Simulation summary

PBE0@PBE run on ordered Ga0.75Al0.25N (P3m1), (11-20) face, 4.7-Å-thick slab finished: CBM depth below vacuum = 3.33 eV
HSE06 run on ordered Si0.5Ge0.5 (Amm2), (010) face, H-terminated 5.9 Å slab finished: CBM depth below vacuum = 2.98 eV
LDA run on ZnO (F-43m), (110) surface, 9.8 Å film finished: CBM depth below vacuum = 5.31 eV; vs measured: ZnO (wurtzite, P63mc): electron affinity 4.35 eV
PBE run on Ga3As2Bi (I-4m2), (100) surface, 8.5 Å film finished: CBM depth below vacuum = 4.03 eV
PW91 run on ordered Sc0.5Al0.5N, (11-20)-oriented slab, around 9 Å thick, {110} surface in the parent cubic setting, substitutional Ga on the outermost Al sites finished: CBM depth below vacuum = 2.78 eV
PBEsol run on Ba2CaMoO6 (Fm-3m), (110) surface, 11.8 Å film finished: CBM depth below vacuum = 2.93 eV
PBEsol run on AlGa2Sb3 (Imm2), (100) face, 8.7-Å-thick slab finished: CBM depth below vacuum = 4.08 eV
PBE run on β-GaInO3, (001) face, 11.9-Å-thick slab finished: CBM depth below vacuum = 5.97 eV